Computed values

* calcium fluoride (space group Fm-3m, #225), complex of a F vacancy and La at the Ca position, lowest-energy configuration for each charge state: DFT-HSE06 (remark: not checked against measurements) relaxation volume (charge -1, Fermi level at the valence band top) 19.4 Å³, relaxation volume (charge -1, Fermi level at the conduction band bottom) 7.2 Å³
* HfZrO4 (space group Pc), Mg on Hf's site next to Ta on Hf's site, an ordered alloy, in its lowest form at each charge: DFT-r2SCAN (remark: not checked against measurements) relaxation volume (charge -1, Fermi level at the valence band top) -1.7 Å³, relaxation volume (charge -1, Fermi level at the conduction band bottom) -3.8 Å³, slope of the formation energy with tensile biaxial strain in the (001) plane (charge -1, Fermi level at the valence band top) 50 meV/%, slope of the formation energy with tensile strain under uniaxial stress along [100] (charge -1, Fermi level at the valence band top) 27 meV/%
* zirconium carbide (space group Fm-3m, #225), F hopping between interstitial positions, F substitutional on a C site by kick-out in the ground state, highest saddle of 3D migration, F coordinated by 1 C: DFT-r2SCAN (remark: rough, from a coarse k-mesh) relaxation volume 12.6 Å³
* m-hafnium oxide, complex of a Li interstitial defect and Sn at the Hf position, lowest-energy configuration for each charge state: DFT-r2SCAN (remark: not checked against measurements) relaxation volume (charge -1, Fermi level at the valence band top) 17.8 Å³, relaxation volume (charge -1, Fermi level at the conduction band bottom) 16.9 Å³, slope of the formation energy with tensile biaxial strain in the (001) plane (charge -1, Fermi level at the valence band top) -280 meV/%, slope of the formation energy with tensile strain under uniaxial stress along [100] (charge -1, Fermi level at the valence band top) -132 meV/%